When the (11-20) surface plane of RhAl3S6 (space group R-3, no. 148) (9.0 Å thick layer) is calculated with r2SCAN+D3(BJ)-ATM, the electron affinity is 5.83 eV. We ran PBEsol on the (100) surface plane of YHOSe (space group P21/m, no. 11) (20.6 Å thick layer) and found that its electron affinity is 3.12 eV.